First-principles data

Ir3Rh, (111) film, about 9 Å thick, with Co for the outermost Rh by hybrid DFT (HSE06) (remark: doubtful) → work function 5.4 eV
Sr3MgIn (Cmcm), (001) surface, 11.5 Å film by DFT (r2SCAN) → work function 2.8 eV
(110)-oriented ZrTa₂Nb₃ surface (P4/mmm), 4.7 Å film by hybrid DFT (HSE06) → work function 4.4 eV
(110)-oriented CoNiSi surface (Pnma), 8.8 Å film by hybrid DFT (HSE06) → work function 4.6 eV
(101)-oriented BaMgAu surface (P4/nmm), 11.9 Å film by DFT (PBEsol) → work function 3.4 eV
MgTaGe, slab model of the (001) surface, about 14 Å thick (on the ordered crystal's own axes), with Cd for the outermost Mg by DFT (PBEsol) → work function 4.5 eV
(100)-oriented Pd₈SbP₂ surface (C2/m), 10.6 Å film by r2SCAN+SOC → work function 4.7 eV
(101)-oriented NbMoN surface (P4/nmm), 11.4 Å film by DFT (r2SCAN) → work function 4.3 eV